Task: estimate the DFT-LDA result for GaAl2P2Sb in P3m1.
Answer: θD from elastic constants 398.0 K

Q: What does DFT (PBEsol) give for Sr2PdSe3 in Immm?
A: The θD from elastic constants is 228.1 K.

Task: estimate the PET-OMAD-S (machine-learned potential) result for tetragonal Zn2SeO in P-4m2.
Answer: θD from elastic constants 298.0 K

Task: estimate the DFT (PBEsol) result for tetragonal AlPS4 in I-4.
Answer: θD from elastic constants 311.0 K

In the lab, Ag (phase not stated) shows a Debye temperature of 225 K (bulk value, not surface).
Task: estimate the r2SCAN meta-GGA result for 4H hexagonal Ag.
Answer: θD from elastic constants 220.5 K

Task: estimate the vdW-DF2 result for rhombohedral Pb2NH in R-3m.
Answer: θD from elastic constants 183.3 K

Task: estimate the DFT (PBEsol) result for PdAuInSb in P3m1.
Answer: θD from elastic constants 203.2 K

Task: estimate the DFT (PBEsol) result for tetragonal MgGeN2 in I-42d.
Answer: θD from elastic constants 619.1 K

Q: What does PET-OMAD-S (machine-learned potential) give for monoclinic Mg3SbAs in C2/m?
A: The θD from elastic constants is 269.1 K.

Task: estimate the r2SCAN meta-GGA result for NbWMo2 in Fm-3m.
Answer: θD from elastic constants 411.2 K

Task: estimate the DFT (PBEsol) result for L10 CuAu in P4/mmm (at a pressure of 12 GPa).
Answer: θD from elastic constants 246.5 K

Task: estimate the PET-OMAD-S (machine-learned potential) result for monoclinic sodium lutetium sulfide NaLuS2 in C2/m.
Answer: θD from elastic constants 268.8 K